Calculated properties

1. Co2Pt2Ni3 (C2/m), uniaxial strain ∥ [010]: +1.6%: DFT-PBEsol net magnetization 0.90 Bohr magnetons per atom
2. Ag2ZnSiSSe3 (Cm): hybrid DFT (HSE06) calculated band gap 1.93 eV
3. AlGaS2Te (Pmm2): TM direction-averaged hole mass mh (harmonic mean) 2.019 mₑ
4. W2Si (P-31m), biaxial ε∥ = -1%, (0001) plane: DFT (r2SCAN) a-axis lattice constant 5.782 Å, c-axis length 5.467 Å, crystallographic density Dx 12.46 g/cc, average nearest-neighbor distance 2.438 Å, smallest first-neighbour distance of tungsten 2.421 Å, largest W–ligand distance in the first coordination shell 2.479 Å
5. Cs5AuO2Te (P4/mmm), [001] axis strained by +1.5%, remaining dimensions unchanged: DFT-PBEsol conduction-band effective mass 0.55 mₑ
6. CTe2 (Pbcn): HSE06+D3(BJ) conduction-band effective mass 0.49 mₑ
7. HfS3 (P2_1/m), uniaxial strain ∥ [100]: +3%: PET-OMAD-S+D3(BJ) (machine-learned potential) mean atomic volume 19.2 A^3/atom
8. V4CrMn (P4/mmm), biaxial ε∥ = +1.2%, (100) plane: PET-OMat-S (machine-learned potential) elastic strain energy 4.028 meV per atom, average in-plane normal stress (+ tensile, − compressive) 4.267 GPa
9. Co (P4132), -4.5% biaxial strain in the (110) plane, other dimensions held: DFT (r2SCAN) calculated band gap 0.00 eV [experiment: unstrained Co (phase not stated): band gap 0 eV (a metal, no gap)]
10. Sr3Cu2O5 (Immm): DFT (r2SCAN) formation energy -2.18 eV/atom
11. Au3Cu (Pm-3m), +2% biaxial strain in the (111) plane, other dimensions held: DFT-PBEsol (remark: doubtful) density of electronic states g(E) within roughly 0.2 eV on either side of the Fermi level 0.327 states/eV per atom, average Fermi velocity 8.555 10⁵ m/s, elastic strain energy 12.63 meV per atom
12. TaFe6Ga (P4/mmm), +3% uniaxial strain along [001], other dimensions held: DFT-PBEsol average nearest-neighbor distance 2.510 Å, smallest first-neighbour distance of tantalum 2.510 Å, largest Ta–ligand distance in the first coordination shell 2.703 Å
13. C4H5BrN2O (P-1), under 1 GPa: r²SCAN+D3(BJ) calculated smallest direct gap 4.001 eV
14. Re3Cr2 (P4/mmm): DFT-PBEsol density of electronic states g(E) within roughly 0.2 eV on either side of the Fermi level 1.147 states/eV per atom
15. Y2Ga2Ge2N (I4/mmm): optB88-vdW density of electronic states g(E) within roughly 0.2 eV on either side of the Fermi level 0.362 states/eV per atom
16. Mn2Fe5Zn (I4/mmm): DFT-PBEsol (remark: doubtful) transverse wave speed cT in a polycrystalline solid 3.477 km s⁻¹, θD from the mean sound velocity 520.5 K